DFT results

formula  space group  system  theory  result
SnNbO$_4$  No. 8  -  r²SCAN  square of the largest thickness-shear coupling factor k 3.9 %; highest transverse thin-film piezoelectric coefficient e$_{31}$,f 2.19 C/m2; maximum piezoelectric energy-harvesting figure of merit (FOM) 14.6 GPa
Ca$_2$Sn$_3$O$_8$  No. 186  at 600 K  r²SCAN  median phonon MFP for thermal transport 18 nm; median group speed of heat-conducting phonon modes 2.7 km/s; median phonon lifetime (heat-carrying modes) 5.9 ps